* I-covered CoSi<sub>2</sub>(111), Si-Co-Si trilayer terminated (3.6 I per nm², starting from the bare surface), 1.10 nm² cell: r²SCAN+rVV10 (remark: from a provisional projection) mean I-Co ICOHP (added I bonded to 1 Co and 1 Si) -1.17 eV, mean I-Co bond order ICOBI (added I bonded to 1 Co and 1 Si) 0.26, mean I-Si ICOHP (added I bonded to 1 Co and 1 Si) -3.33 eV, mean I-Si bond order ICOBI (added I bonded to 1 Co and 1 Si) 0.56